Simulation summary

* CuNi12VZn2 (space group P4/mmm, tetragonal): DFT (r2SCAN) ΔEf -0.12 eV atom⁻¹
* Ba2Ca2H5RbS4Sr2 (space group Ccce, orthorhombic): DFT (r2SCAN) mass per unit volume 3.33 g/cm3, decomposition energy ΔEd (compound minus competing phases) 26 meV/atom, cohesive energy 3.73 eV atom⁻¹
* Al2CuLiO8Zn4 (space group Pm, monoclinic): DFT (r2SCAN) shear modulus μ 46 GPa, E 122 GPa
* CsScSeTe (space group P21/m, monoclinic): r2SCAN+rVV10 ΔEf -1.66 eV atom⁻¹
* AlMn (space group P-1, triclinic): DFT (r2SCAN) largest local moment 3.32 μ_B, saturation magnetisation μ_0M_s 0.00 T, magnitude of the spin polarisation of the Fermi-level density of states 0.00 %, energy of the lowest non-ferromagnetic order relative to the ferromagnetic state -35 meV per magnetic atom [lab value: AlMn (L1_0, P4/mmm): saturation magnetisation = 0.704 T (298 K); AlMn (τ, P4/mmm): ordered moment = 1.94 μB (for Mn)]
* HN3NiO9(010) slab (space group Pc, monoclinic): r2SCAN+U+rVV10 (remark: perhaps lowered by a distortion) surface energy σ 0.39 J m-2
* CdF23Mg8Na7O (space group Pm, monoclinic): DFT (r2SCAN) mass per unit volume 3.44 g/cm3, decomposition energy ΔEd (compound minus competing phases) 28 meV/atom, cohesive energy 4.53 eV atom⁻¹
* LaCuMgS3 (space group Cmcm): DFT (r2SCAN) cell volume per atom 19.3 Å^3/atom
* MgB16N16 (space group P2/m): DFT (r2SCAN) cell volume per atom 10.4 Å^3/atom
* Li2Mo2O7 (space group P-1, triclinic): r2SCAN+U+rVV10 mass per unit volume 3.98 g/cm3, decomposition energy ΔEd (compound minus competing phases) -2 meV/atom
* CaHgSn (space group P63mc, hexagonal): DFT (r2SCAN) ΔEf -0.60 eV atom⁻¹
* Ca2Cd5Cl2H2Hg5O12 (space group R3m, rhombohedral): G0W0 from r2SCAN quasi-particle gap from single-shot GW 3.10 eV